Calculated properties

SrAg$_{2}$SnSeS$_{3}$ (P1, no. 1) by r²SCAN+rVV10 -> 1D u$_{rms}$(Ag) at 298 K 0.164 angstrom, 1D u$_{rms}$(Sr) at 298 K 0.140 angstrom, 1D u$_{rms}$(Sn) at 298 K 0.112 angstrom, 1D u$_{rms}$(Se) at 298 K 0.125 angstrom, 1D u$_{rms}$(S) at 298 K 0.127 angstrom
K$_{2}$Na$_{2}$CeO$_{4}$ (C2/m, no. 12) by r2SCAN -> 1D u$_{rms}$(K) at 298 K 0.120 angstrom, 1D u$_{rms}$(Na) at 298 K 0.108 angstrom, 1D u$_{rms}$(Ce) at 298 K 0.078 angstrom, 1D u$_{rms}$(O) at 298 K 0.101 angstrom
KBa3NbO6 (R-3c) by r2SCAN -> 1D u$_{rms}$(K) at 298 K 0.110 angstrom, 1D u$_{rms}$(Ba) at 298 K 0.091 angstrom, 1D u$_{rms}$(Nb) at 298 K 0.068 angstrom, 1D u$_{rms}$(O) at 298 K 0.095 angstrom
SrCa(O$_{2}$)$_{2}$ (C2, no. 5) by r2SCAN -> 1D u$_{rms}$(Sr) at 298 K 0.080 angstrom, 1D u$_{rms}$(Ca) at 298 K 0.083 angstrom, 1D u$_{rms}$(O) at 298 K 0.096 angstrom
YGeF$_{7}$ (P2$_{1}$/c, no. 14) by r2SCAN -> 1D u$_{rms}$(Y) at 298 K 0.071 angstrom, 1D u$_{rms}$(Ge) at 298 K 0.069 angstrom, 1D u$_{rms}$(F) at 298 K 0.107 angstrom
Mg2MnIn3S8 (C2/m) by r2SCAN -> 1D u$_{rms}$(Mg) at 298 K 0.104 angstrom, 1D u$_{rms}$(Mn) at 298 K 0.101 angstrom, 1D u$_{rms}$(In) at 298 K 0.105 angstrom, 1D u$_{rms}$(S) at 298 K 0.098 angstrom
DyNi(SO4)(OH)3 (Pnma) by r²SCAN+U -> 1D u$_{rms}$(Dy) at 298 K 0.086 angstrom, 1D u$_{rms}$(Ni) at 298 K 0.076 angstrom, 1D u$_{rms}$(H) at 298 K 0.151 angstrom, 1D u$_{rms}$(S) at 298 K 0.076 angstrom, 1D u$_{rms}$(O) at 298 K 0.099 angstrom
Ca$_{2}$SnTe$_{3}$ (Immm, no. 71) by r²SCAN+rVV10 -> 1D u$_{rms}$(Ca) at 298 K 0.111 angstrom, 1D u$_{rms}$(Sn) at 298 K 0.132 angstrom, 1D u$_{rms}$(Te) at 298 K 0.105 angstrom